First-principles data

Calculations on an O atom (bonded to 2 Si at 1.60 to 1.67 Å with an angle of 151°; 4.0 Å from the defect's centre; 0.9 Å into the amorphous SiO2 from the interface) at interstitial H (charge -1; 3.0 Å into the Si from the interface) in a stack of SiO$_{2}$ layer on the (111) surface of silicon with PBEsol ΔSCF on HSE06 geometries (remark: atoms' shifts narrowly missed their lab check; one small model of the interface) yield an O 1s core-level shift relative to the same atom in the defect-free structure of -0.49 eV, an initial-state contribution to the O 1s core-level shift relative to the same atom without the defect of -0.47 eV and a final-state relaxation contribution to the O 1s BE shift vs. the same atom with no defect of -0.02 eV. With ωB97M-V//ωB97X-D3(BJ), we obtain for the gas-phase dissociation AcOtBu⁻ (in loosely held pieces) → tBu⁻ + OAc (parent molecule: tert-butyl acetate) (remark: not checked against measurements; the ion is at best metastable) a dissociation energy at 0 K of 3.72 eV. Calculations on a Zn atom (bonded to 4 O; 2.50 Å from the defect) at interstitial H (charge +1; as a hydroxyl; nearest metals Ga at 2.5 Å, Zn at 2.5 Å, Zn at 2.5 Å, Zn at 2.6 Å and Zn at 2.9 Å) in amorphous phase of In-Ga-Zn-O with 1:1:4 cation stoichiometry with r²SCAN (remark: not checked against measurements; a learned potential made the glass; without the cell's charged background, about 0.2 eV higher per unit of positive charge; with the core hole its sign may differ) yield a Zn 1s binding energy shift without final-state effects, relative to the Zn average in the defect-free film of 0.01 eV and a defect-induced initial-state shift in the Zn 1s binding energy of the same atom of 0.51 eV. With B2GP-PLYP-D3(BJ)//ωB97X-D3(BJ), we obtain for ion-pair production in the gas phase (e + Mn(CO)4 → CO⁺ + Mn(CO)3⁻ + e) (remark: not checked against measurements; the double hybrid and the other functionals disagree; a ground state's spin is unsure; spin-contaminated) a thermochemical threshold E$_{th}$(0 K) of 15.56 eV. With rev-vdW-DF2//r2SCAN+rVV10, we obtain for the reaction Al(CH3)2* → AlCH3* + CH3* (decomposition of an adsorbed fragment; the group's CH3 moves to a surface Ga atom that is three or more bonds from its site, and its Al atom bonds to a surface N atom that is two bonds from its site) at two bonded surface atoms (Ga-H and N-Al(CH3)2) on GaN (10$\bar{1}$0) surface, otherwise clean (1.32 nm² cell) (remark: not checked against measurements) an E$_{rxn}$ of -0.56 eV. With HSE06, we obtain for a carbon vacancy in diamond (C) (charge +1, spin 1/2, about C2v symmetry, nucleus: C with 4 C at 1.53 to 1.55 Å, 2.42 Å from the atom with the most spin, mean of 2 alike) an isotropic HFCC for ¹³C of 26.3 MHz, an axial component b of the carbon-13 hyperfine tensor (A∥ = a + 2b) of 4.16 MHz, a Voronoi spin population of the atom of 0.031 electrons, a site-projected net spin of s character (PAW sphere) of 0.004 electrons and a p-projected spin magnetization within the atom's PAW sphere of 0.021 electrons. With HISS, we obtain for interstitial Y in diamond cubic Si [Fd-3m] (net spin 2 μB at charge +1 and 3 μB at charge 0) (remark: the spin is unsure; such barriers missed their lab check, and real ones can be far lower) an E$_{b}$ (Marcus), electron capture, q = +1 of 0.12 eV. With HSE06 ΔSCF, we obtain for a Zr atom (bonded to 7 O at 2.09 to 2.32 Å; 3.8 Å from the defect's centre; 3.6 Å into the orthorhombic Hf0.5Zr0.5O2 from the interface) at interstitial H (charge +1; 2.2 Å into the orthorhombic Hf0.5Zr0.5O2 from the interface) in a stack of orthorhombic Hf0.5Zr0.5O2(100) on amorphous SiO2 (remark: atoms' shifts narrowly missed their lab check; one small model of the interface; the alloy is an ordered stand-in) a Zr 3d core-level shift relative to the same atom in the defect-free structure of 0.26 eV. With r2SCAN+rVV10//rev-vdW-DF2, we obtain for the dissociation of adsorbed CHOH into adsorbed COH and H on Ir(111) (remark: the same calculation in rev-vdW-DF2 missed its lab check) an activation energy (E$_{a}$) relative to the adsorbed reactant state of 0.32 eV. Calculations on the gas-phase dissociative ionization e⁻ + Zn(Me-amd) → Zn + Me-amd⁺ (rearranged) + 2 e⁻ (Me-amd: N,N'-dimethylacetamidinato) with r2SCAN-D4//ωB97X-D3(BJ) (remark: not checked against measurements) yield a thermochemical threshold E$_{th}$(0 K) of 9.50 eV. With DD-RSH-CAM, we obtain for interstitial ruthenium in alpha-As$_{2}$Te$_{3}$ [No. 12] a distance between Ru and its nearest neighbor As in the +2 charge state of 2.38 Å and a distance between Ru and its nearest neighbor As in the 0 charge state of 2.42 Å. With r²SCAN, we obtain for an O vacancy (charge +1; the missing O was bonded to 2 In and 1 Ga; nearest metals Ga at 1.3 Å, In at 1.9 Å, In at 2.7 Å, Ga at 3.3 Å and Zn at 3.6 Å) in amorphous InGaZnO4 of low density (5.53 g/cm³) (remark: not checked against measurements; a learned potential made the glass; this form is never the stable one in HSE06) an RMS field spread σ$_{B}$ of the whole In, Ga and H EPR hyperfine pattern about its center of gravity of 190.6 mT, an RMS field spread σ$_{B}$ of the whole In, Ga and H EPR hyperfine pattern about its center of gravity (largest single-nucleus contribution excluded) of 38.1 mT and a participation ratio (PR) of the spin density as a fraction of a roughly 170-atom cell of 0.056.